At the PET-OMAD-S (machine-learned potential) level, MgCdZnS3 in P3m1 shows a wavenumber of the lowest-lying optical phonon at the Brillouin zone centre (negative if imaginary) of 41.60 cm-1, an isotropic average of the lattice thermal conductivity tensor at 300 K of 8.896 W m-1 K-1, a κ_lat ⊥ c at 300 K of 10.22 W m-1 K-1, a lattice thermal conductivity κL along c at 300 K of 6.254 W m-1 K-1 and an orientation-averaged phonon thermal conductivity at 300 K for isotopically pure material of 9.223 W m-1 K-1.